DFT results

Dissolved Re in VN [P-6m2] (rich limits set by the pure elements or spontaneous vacancies, ignoring other compounds) was studied in RPBE on r²SCAN geometries (remark: the same calculation in r2SCAN missed its lab check), where its equilibrium activation energy of diffusion by V vacancies, from its most stable site (V-rich) equals 6.36 eV and its equilibrium activation energy of diffusion by V vacancies, from its most stable site (N-rich) equals 4.42 eV.
Within r2SCAN, Au impurity in divanadium nitride [P-31m, #162] (chemical potentials bounded by the elemental phases or spontaneous vacancy formation, competing compounds not considered) (remark: this method missed its lab check; this route is in doubt) is found to have an equilibrium activation energy of diffusion by V vacancies, from its most stable site (V-rich) of 4.82 eV and an equilibrium activation energy of diffusion by V vacancies, from its most stable site (N-rich) of 3.18 eV.